DFT-r2SCAN gives hexagonal AlPt2Tb in P6_3/mmc, No. 194 a bulk modulus of 139 GPa.